DFT results

We ran HSE12s on a nanosheet of Sn₂TeS₆ [P3̄1m, No. 162] (4-layer) and found that its E_vac − E_CBM is 4.87 eV. We ran DFT (r2SCAN) on the (11-20) surface of LiBaP [P63/mmc] (11.2 Å film) and found that its surface energy σ is 0.81 J m-2. When the Ni-Hf-Ti compound Ni₉Hf₇Ti₂ [Cm, No. 8] is calculated with WC (remark: doubtful: it includes the strain energy of another functional's geometry), the mixing enthalpy with respect to P31m NiTi and P31m NiHf is 9.824 meV atom⁻¹. When the (1 0 1) face of ZrTaC₂ (zirconium tantalum carbide) [P4/nmm, No. 129] (9.1 Å thin film) is calculated with MACE-MPA-0 (machine-learned potential), the surface energy σ is 3.22 J m-2. We ran DFT (r2SCAN) on the (1 1 0) face of Ag₂GeS₂Se [Cmc2₁, No. 36] (6.0 Å thin film) and found that its ionisation energy is 5.99 eV. When TaMoSe₃Te [Pmm2, No. 25] is calculated with DFT (r2SCAN) (remark: doubtful: the cell's symmetry or starting geometry may have kept it from a lower structure), the density of states N(E) averaged over approximately EF ± 0.4 eV is 0.567 states/eV per atom. When SrLaIr2Ge4 [Amm2] is calculated with PET-OMAD-S (machine-learned potential), the ΔEf is -0.72 eV/atom. When the Ru-Pt-Ag-Cu compound RuPt₅Ag₄Cu₄ [P1, No. 1] is calculated with DFT-PBEsol, the crystallographic density Dx is 14.53 g cm⁻³, the mean NN distance is 2.648 Å, the lattice parameter a is 4.718 Å, the cell length b is 5.486 Å, the unit-cell parameter c is 8.613 Å and the mean bond length at the Pt site for 12-fold coordination is 2.718 Å.